First-principles data

## silver magnesium indium selenide AgMgInSe3 (Cm)
evGW0@r2SCAN results
calculated band gap: 1.22 eV

## Cs4Rb2OTe2 (C2/m)
HSE06 results
calculated band gap: 2.57 eV

## SrMg2Ag3 (P6/mmm)
HSE06 results
calculated band gap: 0.00 eV

## LaNi2PO (Cmcm)
HISS+SOC results
calculated band gap: 0.00 eV